HSE06 predicts that In substituting for Mo in scheelite-type BaMoO4 (I41/a) (1 in 4) has a ΔE_sub of 10.22 eV. HISS gives a sheet of PdF4 a theoretical widest band gap in the vicinity of the Fermi level of 1.802 eV and a theoretical energy of the lowest unoccupied state relative to the highest occupied state of 1.802 eV. BEEF-vdW gives a (110)-cut slab of CuPdSr₂As₄ (about 8 Å thick (on the ordered crystal's own axes), with Pt for the outermost Pd) an electronic density of states near the Fermi level (within about 0.2 eV) of 0.462 states/eV per atom. HISS gives a neutral native Zn interstitial (Znᵢ) in ZnZr₄N₃ (No. 194) (48-atom cell) an electronic density of states near the Fermi level (within about 0.4 eV) of 0.226 states/eV per atom.